DFT results

We ran r²SCAN on C_Si at the (131) twin boundary in C54 TiSi₂ (Si replaced by the solute 0.7 Å from the plane of the boundary, one solute every 0.73 nm², axes a, b, c in order of increasing length) (remark: not checked against measurements; the solute relaxes over 1 Å off that site) and found that its energy change on moving the solute from a substitutional site in bulk TiSi₂ to the segregation site is -1.52 eV.